Ta2BSe2 (P-3m1) by DFT-PBEsol => electrical resistivity due to phonon scattering at room temperature along the least resistive direction 38.98 micro-ohm cm, ρ_max/ρ_min over crystal directions 10.28, Ziman resistivity ρ_e-ph at T = 77 K 9.09 micro-ohm cm, phonon-limited TCR at room temperature 0.38 % per K, Drude transport lifetime τ_tr at room temperature 6.7 fs, ħω_p (PBEsol) 3.61 eV
La2ThC2 (P-3m1) by DFT-PBEsol => electrical resistivity due to phonon scattering at room temperature along the least resistive direction 32.86 micro-ohm cm, ρ_max/ρ_min over crystal directions 4.25, Ziman resistivity ρ_e-ph at T = 77 K 5.75 micro-ohm cm, phonon-limited TCR at room temperature 0.39 % per K, Drude transport lifetime τ_tr at room temperature 10.2 fs, ħω_p (PBEsol) 3.30 eV